First-principles data

When Ta3NbC2 (space group Pm) is calculated with N12, the mean atomic volume is 14 Å³ per atom. We ran HSE06 hybrid DFT on Ag$_3$AuTeSe (space group No. 146) (+1.6% biaxial strain in the (0001) plane) (remark: without LO-TO splitting) and found that its ω$_{max}$(Γ) is 205 cm^-1.